DFT results

At the r2SCAN+rVV10 level, the band of the O-H stretch of weakly hydrogen-bonded OH bonded to Si (the 3rd highest in wavenumber of 3 such; one mode per cell) at the reacting site after the step Hf-O-H* + ZrCl4 → Hf-O-ZrCl3* + HCl (earlier: HfCl4 binds at O-H and loses Cl as HCl, then H2O replaces the grafted group's Cl with OH, releasing HCl (three times)) on (101) surface of α-cristobalite SiO2 with 4.9 Q³ silanols/nm² (supercell cross-section 1.6 nm²) (remark: such values missed their lab check in r2SCAN+rVV10; the product may have lower forms) shows a harmonic wavenumber of 3634 cm-1 and a harmonic wavenumber with D in place of H of 2646 cm-1. According to PBEsol, the band of the bend of GeH bonded to three Ge (2 modes per cell) at the reacting site after the step AsH3(g) → AsH2* + H* (at the two atoms of one dimer (bare Ge and bare Ge)) on clean Si(001)-2×1, with its top two layers of Ge (supercell cross-section 2.4 nm²) (remark: the product may have lower forms) has a harmonic wavenumber (intensity-weighted mean) of 533 cm-1.